| Compound | Space group | Method | Result |
|---|---|---|---|
| ZnMnSiO4 | Cmcm | r²SCAN+U | mean Mn spin moment together with the spin it induces in its surroundings 5 μB |
| ZrCrFe | C2/m | DFT-r2SCAN | mean Fe spin moment together with the spin it induces in its surroundings 1.65 μB |
| EuIn$_2$ | #194 | r²SCAN+U | mean Eu spin moment together with the spin it induces in its surroundings 7.03 μB |
| BaMnSnF$_6$ | #143 | r²SCAN+U | mean Mn spin moment together with the spin it induces in its surroundings 5 μB |
| Cs2LiGdI6 | Fm-3m | r²SCAN+rVV10 | mean Gd spin moment together with the spin it induces in its surroundings 7 μB |
| TiW(PO$_4$)$_3$ | #161 | r²SCAN+U | mean W spin moment together with the spin it induces in its surroundings 1 μB |
| Sr$_2$YFeO$_5$ | #36 | DFT-r2SCAN | mean Fe spin moment together with the spin it induces in its surroundings 4.85 μB |
| FePaGe$_2$O$_8$ | #119 | r²SCAN+U | mean Fe spin moment together with the spin it induces in its surroundings 5 μB |
| TiICl2 | P-1 | r²SCAN+U+rVV10 | mean Ti spin moment together with the spin it induces in its surroundings 1 μB |
| CaMgVF$_6$ | #163 | r²SCAN+U | mean V spin moment together with the spin it induces in its surroundings 3 μB |
| Rb$_2$Mn(SeO$_4$)$_2$·6H$_2$O | #14 | r²SCAN+U | mean Mn spin moment together with the spin it induces in its surroundings 5 μB |
| SnTaV$_2$O$_8$ | #65 | DFT-r2SCAN | mean V spin moment together with the spin it induces in its surroundings 1.5 μB |